Simulation summary

We ran r2SCAN meta-GGA on the substitutional-interstitial Si-O pair (Si on the Mo site) in molybdenum (Im-3m, no. 229) (108-site supercell) and found that its Si–O distance in the lowest-energy configuration found is 1.73 angstrom. When the second transition state in the aqueous cleavage of the Si-O bond of SiF3-OHf(OH)3 (a cluster model of a silicate of Hf) by OH⁻ (3 further explicit waters, etchant at 1 mol/L, associative path; at this point: 2 H transfers) is calculated with B3LYP-D4/C-PCM, the length of the Si–O bond to the leaving group is 1.653 angstrom and the magnitude of the imaginary vibrational frequency is 953 cm^-1. We ran B3LYP-D4/C-PCM on the third intermediate in the aqueous cleavage of the Si-O bond of SiF3-OHf(OH)3 (a cluster model of a silicate of Hf) by HF with H3O⁺ (3 further explicit waters, etchant at 1 mol/L, its parts already together, associative path; at this point: adduct) and found that its length of the Si–O bond to the leaving group is 1.803 angstrom. When the first intermediate in the aqueous cleavage of the Si-O bond of Si(OSiH3)F2-OSiH3 (a cluster model of SiO2) by H3PO4 (2 further explicit waters, etchant at 1 mol/L, associative path; at this point: adduct) is calculated with B3LYP-D4/C-PCM, the length of the Si–O bond to the leaving group is 1.660 angstrom. We ran B3LYP-D4/C-PCM on the second intermediate in the aqueous cleavage of the Si-O bond of Si(OH)2-O in the ring Si(OH)2O(SiH2O)3 (a cluster model of SiO2) by H2PO4⁻ (3 further explicit waters, etchant at 1 mol/L, associative path; at this point: adduct) and found that its length of the Si–O bond to the leaving group is 2.005 angstrom. We ran B3LYP-D4/C-PCM on the first transition state in the aqueous cleavage of the Si-O bond of Si(NH2)(OH)2-OSiH3 (a cluster model of silicon oxynitride) by HF with HCl (3 further explicit waters, etchant at 1 mol/L, its parts already together, associative path; at this point: Si-F forms) and found that its length of the Si–O bond to the leaving group is 1.612 angstrom, its magnitude of the imaginary vibrational frequency is 174 cm^-1, its length of the forming Si–F bond is 2.407 angstrom and its ∠(incoming group···central atom–leaving group) is 82 °. When the third intermediate in the aqueous cleavage of the Si-O bond of Si(OH)F2-OSi(OH)3 (a cluster model of SiO2) by two HF (3 further explicit waters, etchant at 1 mol/L, its parts already together, associative path; at this point: adduct) is calculated with B3LYP-D4/C-PCM, the length of the Si–O bond to the leaving group is 1.711 angstrom. We ran B3LYP-D4/C-PCM on the third transition state in the aqueous cleavage of the Si-O bond of Si(OSiH3)2(OH)-OH (a cluster model of SiO2) by HO2⁻ (keeping its O-O bond) (3 further explicit waters, etchant at 1 mol/L, associative path; at this point: Si-O breaks) and found that its length of the Si–O bond to the leaving group is 2.190 angstrom and its magnitude of the imaginary vibrational frequency is 102 cm^-1. When the first intermediate for Si-O bond breaking with aqueous HF2⁻ as the etching species (SiO2 represented by the Si(OSiH3)F2-OSiH3 cluster) (2 further explicit waters, etchant at 1 mol/L, associative path; at this point: adduct) is calculated with B3LYP-D4/C-PCM, the length of the Si–O bond to the leaving group is 1.670 angstrom. We ran B3LYP-D4/C-PCM on transition state 1 of the Si(OSiH3)(OH)2-OSiH3 + OH⁻ reaction in water (Si–O scission, cluster model of SiO2) (1 further explicit water, etchant at 1 mol/L, associative path; at this point: Si-O forms and H transfer) and found that its length of the Si–O bond to the leaving group is 1.675 angstrom, its magnitude of the imaginary vibrational frequency is 211 cm^-1, its length of the forming Si–O bond is 2.368 angstrom and its ∠(incoming group···central atom–leaving group) is 174 °. We ran B3LYP-D4/C-PCM on the intermediate in the aqueous cleavage of the Si-O bond of Si(CH=CH2)(CH3)2-OSiH3 (a cluster model of a silylated oxide or low-k film) by HF2⁻ (3 further explicit waters, etchant at 1 mol/L, associative path; at this point: adduct) and found that its length of the Si–O bond to the leaving group is 1.908 angstrom, its internuclear separation R(Si–F) of the new bond is 1.906 angstrom and its angle between the newly bound group and the leaving group at the reaction center is 179 °. When the transition state of the gas-phase ligand exchange SiH(OCH3)3 + SiH4 → SiH2(OCH3)2 + SiH3OCH3 (singlet path) is calculated with ωB97X-D3(BJ), the length of the forming Si–O bond is 1.86 angstrom and the Mayer bond order of the developing silicon–oxygen bond is 0.59. When the intermediate state in Si-O bond cleavage by F⁻(aq) in SiO2 modeled as the cluster Si(OH)2F-OSi(OH)3 (4 further explicit waters, etchant at 1 mol/L, associative path; at this point: adduct) is calculated with B3LYP-D4/C-PCM, the length of the Si–O bond to the leaving group is 1.653 angstrom. We ran B3LYP-D4/C-PCM on the third transition state in the aqueous cleavage of the Si-O bond of Si(C6H5)(OH)2-OSiH3 (a cluster model of a low-k film or a silane's monolayer) by HF (3 further explicit waters, etchant at 1 mol/L, associative path; at this point: Si-O breaks) and found that its length of the Si–O bond to the leaving group is 2.313 angstrom and its magnitude of the imaginary vibrational frequency is 127 cm^-1. We ran B3LYP-D4/C-PCM on the intermediate in the aqueous cleavage of the Si-O bond of Si(OH)2-O in the ring Si(OH)2O(SiH2O) (a cluster model of strained SiO2) by OH⁻ with N(CH3)4⁺ (3 further explicit waters, etchant at 1 mol/L, its parts already together, associative path; at this point: adduct) and found that its length of the Si–O bond to the leaving group is 1.920 angstrom. We ran B3LYP-D4/C-PCM on the second intermediate in the aqueous cleavage of the Si-O bond of SiF-O at a corner of the prism Si6O9, on the edge between its two triangles, whose other corners bear H (a cluster model of SiO2) by water (helped by H3PO4) (3 further explicit waters, etchant at 1 mol/L, associative path; at this point: adduct) and found that its length of the Si–O bond to the leaving group is 1.687 angstrom.